| Crystal | Space group | Case | Method | Remark | Result |
|---|---|---|---|---|---|
| Heusler HfPd2Al | Fm-3m | (110) surface, 6.7 Å film | MGGAC | - | density of states within about 0.2 eV of the Fermi level 0.431 states/eV per atom |
| Ca4PbGeO8 | Cmmm | - | B1WC | doubtful: it includes the strain energy of another functional's geometry | energy of mixing from Ca2GeO4 and Ca2PbO4 in the I4/mmm structure 13.87 meV/atom |
| LaNi3GaB | P-31m | neutral Ga_B center, 36 atoms per supercell, pure elements as reference | HSE06 | doubtful: it includes the strain energy of another functional's geometry | formation energy 1.0 eV |
| In3Au4Sb3Bi2 | Cm | neutral V_Au center (next to 3 Bi and 5 Sb), 36 atoms per supercell, pure elements as reference | HSE06 | doubtful: it includes the strain energy of another functional's geometry | formation energy 0.4 eV |
| ordered Hf0.5Zr0.5Ag | P4mm | - | AM05 | doubtful: it includes the strain energy of another functional's geometry | formation energy -0.1 eV per atom |
| ordered In0.5GaAl0.5S3 | C2/c | (001)-oriented surface, slab thickness = 12.4 Å | SevenNet-l3i5+D3(BJ) (machine-learned potential) | - | surface energy 0.6 J/m² |
| In5AlP3Sb3 | Cm | neutral V_P center (site 2 of 3), 36-atom supercell | r2SCAN | - | mean outward shift of the defect site's first shell of neighbours -0.139 Å; largest shift of a host atom 0.782 Å |
| Sn3Si4Ge7 | R3 | neutral V_Si center (site 1 of 2), 28-atom supercell | r2SCAN | - | mean outward shift of the defect site's first shell of neighbours -0.198 Å; largest shift of a host atom 0.318 Å |